nickel diffusion along the CSL heterointerface of Rh(111) and Al-terminated α-phase Al$_2$O$_3$(0001), domain-matched at 3:1 surface unit cells, 30° twist, Al$_2$O$_3$ carrying strains of -2.2% and -2.2% by DFT (r2SCAN) (remark: this method missed its lab check; an idealized interface; the cell's two interfaces act on each other across the thin layer) -> substitutional Ni energy relative to the most stable Ni site there 0.00 eV, substitutional nickel–rhodium vacancy pair energy relative to the most stable nickel state there 1.00 eV, relative energy of the Ni interstitial or interstitialcy, referenced to the most stable Ni state there 1.28 eV